O in place of one Si atom 0.4 Å below the Si-terminated ZrSi2(021) surface, axes c < a < b, O relaxes off the site by rev-vdW-DF2 => distance from O to the nearest Zr 2.26 Å